Calculated properties

formula & space group & method & remark & highest-frequency Γ mode without LO–TO splitting [cm^-1] \\
\hline
PbSn$_{2}$SiO$_{8}$ & Imm2 & PET-MAD-S 1.6 (machine-learned potential) & without LO-TO splitting & 797 \\
AuCd2InSe4 & Cm & r²SCAN & without LO-TO splitting & 214 \\